First-principles data

- titanium(IV) selenide (TiSe2) [Pa-3], at 2 GPa: PET-MAD-S 1.6 (machine-learned potential) (remark: doubtful: it includes the strain energy of another functional's geometry) enthalpy relative to the octahedral (1T) structure 319.8 meV/atom